[hybrid DFT (HSE06)] BaSr2AlO4F in I4/mcm, (101) surface, ending in half a plane of O2F over Sr, O, BaAl, O, Sr, O2F and Sr, from the bulk band edges: electron affinity = -0.16 eV